Calculated properties

According to optB86b-vdW, a bilayer of MoSiGeN4 (N-Si-N-Mo-N-Ge-N from the bottom) on MoSiGeN4 (N-Ge-N-Mo-N-Si-N from the bottom) sliding from AbBcBbA BcCaCcB to AbBcBbA CaAbAaC stacking (stacking written from the bottom layer up, anion sites capitalized) (remark: not checked against measurements) has an energy of a shear domain wall (Frenkel-Kontorova model) of 1.553 eV/nm, an energy of a tensile domain wall (Frenkel-Kontorova model) of 2.623 eV/nm and a width of a tensile domain wall (Frenkel-Kontorova model) of 11.19 nm.

According to LDA, a bilayer of WSSe (S-W-Se from the bottom) on WSSe (Se-W-S from the bottom) sliding from AbA BcB to AbA CaC stacking (strain: -2% biaxial, stacking order: bottom → top, anions: uppercase) (remark: not checked against measurements) has an energy of a shear domain wall (Frenkel-Kontorova model) of 1.170 eV/nm, an energy of a tensile domain wall (Frenkel-Kontorova model) of 1.829 eV/nm and a width of a tensile domain wall (Frenkel-Kontorova model) of 6.40 nm.

According to optB86b-vdW, a bilayer of MoSSe (Se-Mo-S from the bottom) on MoSSe (S-Mo-Se from the bottom) sliding from AbA BcB to AbA CaC stacking (4 GPa out-of-plane compression, bottom-to-top site notation, anions capitalized) (remark: not checked against measurements; sensitive to the choice of valence shells) has an energy of a shear domain wall (Frenkel-Kontorova model) of 1.426 eV/nm, an energy of a tensile domain wall (Frenkel-Kontorova model) of 2.288 eV/nm and a width of a tensile domain wall (Frenkel-Kontorova model) of 4.00 nm.

At the rev-vdW-DF2 level, parallel bilayer GaSe sliding from the AbbA BccB to the AbbA CaaC configuration (1 GPa out-of-plane compression, bottom-to-top site notation, anions capitalized) (remark: not checked against measurements; sensitive to the choice of valence shells) shows an energy of a shear domain wall (Frenkel-Kontorova model) of 0.834 eV/nm, an energy of a tensile domain wall (Frenkel-Kontorova model) of 1.339 eV/nm and a width of a tensile domain wall (Frenkel-Kontorova model) of 5.33 nm.

According to r²SCAN+rVV10, antiparallel bilayer CdI2-type CaBr2, sliding AbC AcB → AbC BaC (stacking written from the bottom layer up, anion sites capitalized) (remark: not checked against measurements) has an energy of a shear domain wall (Frenkel-Kontorova model) of 0.403 eV/nm, an energy of a tensile domain wall (Frenkel-Kontorova model) of 0.635 eV/nm and a width of a tensile domain wall (Frenkel-Kontorova model) of 4.83 nm.

At the rev-vdW-DF2 level, antiparallel bilayer MgCl2 sliding from AbC AcB to AbC BaC stacking (stacking written from the bottom layer up, anion sites capitalized) (remark: not checked against measurements) shows an energy of a shear domain wall (Frenkel-Kontorova model) of 0.399 eV/nm, an energy of a tensile domain wall (Frenkel-Kontorova model) of 0.644 eV/nm and a width of a tensile domain wall (Frenkel-Kontorova model) of 5.89 nm.